First-principles data

formula	symmetry	functional	remark	enthalpy of mixing ΔH_mix from the C2/c end members NaGeTaO5 and LiGeTaO5 [meV/atom]
NaLiGe2Ta2O10	C2	PBE0	doubtful: it includes the strain energy of another functional's geometry	22.51